Calculated properties

* Mg2Sc2Pt3 [R-3m, no. 166]: HSE06 theoretical band gap 0.00 eV
* β-Bi2Ti4O11, -1% biaxial strain in the (001) plane: DD-r2SCANH theoretical smallest direct gap 4.359 eV
* MgZr3 [I4/mmm, no. 139], +0.75% biaxial strain in the (001) plane: EAM (force field) (remark: without LO-TO splitting) highest zone-center phonon frequency 301 cm⁻¹
* Hf2NiAg [Fm-3m]: LDA volume 16.7 Å³ per atom